DFT results

orthorhombic Er2S3 in Pnma by r²SCAN (remark: 4f levels left out) → bandgap pressure coefficient α_P -41.7 meV/GPa, calculated band-gap deformation potential dE_g/d ln V 3.63 eV, calculated a_V (lowest direct gap) 3.63 eV, bulk modulus (K) 87.2 GPa
Ba2La3Si3O12F in P63/m by r²SCAN → bandgap pressure coefficient α_P 48.9 meV/GPa, calculated band-gap deformation potential dE_g/d ln V -5.26 eV, calculated a_V (lowest direct gap) -5.26 eV, bulk modulus (K) 108 GPa
rhombohedral BaCa6O17P4 in R-3m by r²SCAN → bandgap pressure coefficient α_P 43.8 meV/GPa, calculated band-gap deformation potential dE_g/d ln V -4.34 eV, calculated a_V (lowest direct gap) -4.31 eV, bulk modulus (K) 99.1 GPa
tetragonal Bi5Co5Nb4 in I-4 by r²SCAN → bandgap pressure coefficient α_P 7.0 meV/GPa, calculated band-gap deformation potential dE_g/d ln V -0.95 eV, calculated a_V (lowest direct gap) -1.05 eV, bulk modulus (K) 136 GPa
monoclinic VPrO3 in P21/c by r2SCAN+U (remark: 4f levels left out; 4f moments left out) → bandgap pressure coefficient α_P -8.5 meV/GPa, calculated band-gap deformation potential dE_g/d ln V 1.55 eV, calculated a_V (lowest direct gap) 1.44 eV, logarithmic volume derivative of the magnetic moment 0.28, bulk modulus (K) 182 GPa
monoclinic Zr3Pb2S8 in C2/m by r2SCAN+rVV10 → bandgap pressure coefficient α_P -52.8 meV/GPa, calculated band-gap deformation potential dE_g/d ln V 3.00 eV, calculated a_V (lowest direct gap) 3.70 eV, bulk modulus (K) 56.7 GPa
rhombohedral CoSrF6 in R-3 by r2SCAN+U → bandgap pressure coefficient α_P -42.8 meV/GPa, calculated band-gap deformation potential dE_g/d ln V 1.05 eV, calculated a_V (lowest direct gap) 0.65 eV, logarithmic volume derivative of the magnetic moment 0.13, bulk modulus (K) 24.6 GPa
cubic SrBa3O4 in Pm-3m by r²SCAN → bandgap pressure coefficient α_P -39.8 meV/GPa, calculated band-gap deformation potential dE_g/d ln V 3.15 eV, calculated a_V (lowest direct gap) 3.15 eV, bulk modulus (K) 79.1 GPa